Co6NbW [P4/mmm], biaxially strained by +2.4% in the (001) plane; DFT (LDA); electronic DOS in a window of about ±0.2 eV centered on the Fermi energy: 1.062 states/eV per atom
zinc-blende AlP [F-43m]; PBE+D3(BJ); volume per atom: 20.4 Å³/atom
WNb [Cmmm]; DFT-PBE (remark: without LO-TO splitting); highest Γ-point phonon frequency: 226 cm⁻¹
ordered Sn0.25Si0.25Ge0.5 [P-4m2], uniaxial [001] strain of +2.4%; DFT-PBE (remark: without LO-TO splitting); highest Γ-point phonon frequency: 351 cm⁻¹
ordered GaTe0.5Se0.5 [P3m1], biaxially strained by +1.6% in the (0001) plane; PBE+D3(BJ); lowest zone-centre optic mode frequency (negative when imaginary): 21.74 cm⁻¹
hexagonal-diamond Ge, biaxially strained by +3.6% in the (10-10) plane, cell otherwise fixed; DFT-PBEsol; lowest zone-centre optic mode frequency (negative when imaginary): 55.12 cm⁻¹
Bi-II; DFT-PBEsol; electronic DOS in a window of about ±0.4 eV centered on the Fermi energy: 0.541 states/eV per atom
GeSc2SeTe3 [Imm2], at p = 3 GPa; DFT-r2SCAN; volume per atom: 26.4 Å³/atom